compound & space group & system & theory & remark & result \\
\hline
Hg2 S1 Se1 & #8 & - & HSE03 & - & calculated E_gap 0.00 eV \\
Sc4YB2N7 & Cm & - & revTPSS & doubtful: it includes the strain energy of another functional's geometry & E_form -1.25 eV per atom \\
F3 Hg1 Rb1 & #221 & (001) biaxial strain, ε∥ = +3%, ε⊥ = 0 & DFT-PBE & - & average nearest-neighbor distance ⟨dNN⟩ 2.542 Å; shortest F–neighbor distance in the first coordination shell 2.313 Å; largest F–ligand distance in the first coordination shell 2.382 Å \\
Ag3 Eu1 & #225 & - & PET-OMat-S (machine-learned potential) & - & volume 22.7 A^3/atom \\
N1 Ti1 & - & +3% uniaxial deformation along [001] & DFT (LDA) & - & density of states N(E) averaged over approximately EF ± 0.2 eV 0.403 states/eV per atom; avg. Fermi velocity vF 7.279 10⁵ m/s; elastic strain energy 15.63 meV/atom; σ_uniaxial (tensile > 0) 16.89 GPa \\
GaAl2N3 & Cmc21 & - & DFT-PBE & - & ρ_calc 4.168 g cm⁻³; average nearest-neighbor distance ⟨dNN⟩ 1.911 Å; unit cell dimension a 9.470 Å; unit cell dimension b 5.465 Å; c 5.102 Å; mean Ga-site bond distance (CN = 4) 1.974 Å \\
Li1 Na1 Se2 & #194 & - & optB86b-vdW & - & CBM effective mass 0.29 m0 \\
GeSi2 & Imma & at 4.5 GPa & GFN1-xTB (tight binding) & - & frequency of the lowest Γ-point optical mode (negative values denote imaginary frequencies) 78.55 cm^-1 \\
alpha-YC2 & - & - & DFT-r2SCAN & - & frequency of the lowest Γ-point optical mode (negative values denote imaginary frequencies) 328.1 cm^-1 \\
Pb2ZrTiO6 & Fm-3m & - & DFT (LDA) & - & calculated E_gap 2.30 eV \\
Ge4 Pb1 Se3 Te2 & #160 & - & SevenNet-0 (machine-learned potential) & - & volume 27.3 A^3/atom \\
Mo1 O9 W2 & #65 & - & HSE06@PBE & - & calculated E_gap 1.86 eV \\
Al1 N3 Sc2 & #164 & under 3 GPa & HSE03 & - & calculated E_gap 1.23 eV \\
C1 In2 Mn6 N1 & #123 & -1.5% (001) biaxial strain & PET-OMat-S (machine-learned potential) & - & volume 12.0 A^3/atom \\
C2 N3 Nb3 Zr2 & #160 & under 6 GPa & DFT-r2SCAN & - & volume 11.3 A^3/atom \\
CuPt-ordered Ga2PAs & #160 & -1% uniaxial deformation along [11-20] & PET-OMAD-S (machine-learned potential) & - & volume 21.3 A^3/atom \\